DFT results

Calculations on a Sn0.0625Si0.9375/Ge0.3125Si0.6875 heterostructure, coherently strained to (110)-oriented Ge0.3125Si0.6875 with HSE06+SOC yield a CBM of the second layer relative to the first layer of 0.130 eV, a VBM of the first layer relative to the second layer of -0.0735 eV, a theoretical bandgap of the first layer of 0.964 eV and a theoretical bandgap of the second layer of 1.02 eV.
With HSE06+SOC, we obtain for a Ga₀.₁₈₇₅In₀.₈₁₂₅As/In₀.₈₇₅Al₀.₁₂₅As₀.₇₅P₀.₂₅ heterostructure, coherently strained to (001)-oriented In₀.₆₂₅Al₀.₃₇₅As a CBM of the second layer relative to the first layer of 0.249 eV, a VBM of the first layer relative to the second layer of 0.167 eV, a theoretical bandgap of the first layer of 0.412 eV and a theoretical bandgap of the second layer of 0.828 eV.
With HSE06+SOC, we obtain for a Ga₀.₃₇₅In₀.₆₂₅As/InAs heterostructure, coherently strained to (001)-oriented In₀.₆₂₅Al₀.₃₇₅As a CBM of the second layer relative to the first layer of -0.0871 eV, a VBM of the first layer relative to the second layer of -0.108 eV, a theoretical bandgap of the first layer of 0.514 eV and a theoretical bandgap of the second layer of 0.319 eV.
With HSE06+SOC, we obtain for a Cd₀.₆₂₅Zn₀.₃₇₅Se/Hg₀.₁₂₅Zn₀.₄₃₇₅Cd₀.₃₁₂₅Mg₀.₁₂₅Se heterostructure, coherently strained to (001)-oriented CdS₀.₃₇₅Se₀.₆₂₅ a CBM of the second layer relative to the first layer of -0.00511 eV, a VBM of the first layer relative to the second layer of -0.0427 eV, a theoretical bandgap of the first layer of 1.57 eV and a theoretical bandgap of the second layer of 1.52 eV.